Calculated properties

formula & system & functional & remark & average effective coordination number (ECN) of tantalum atoms & average nearest-neighbor bond length of Ta [Å] & average Bader charge of Ta [e] & average number of cation neighbors of N & average nearest-neighbor bond length of N [Å] & average Bader charge of N [e] \\
\hline
free-standing (110)-cut membrane of rutile-structured TiO2 (P42/mnm) comprising 6 cationic layers & 2×1 cell, bare, doped with 1 Ta for Ti and 1 N for O per 38 Å² cell, dopants in the second cation layer & r2SCAN+rVV10 & not checked against measurements & 5.6 & 1.976 & 2.88 & 3 & 1.910 & -1.41 \\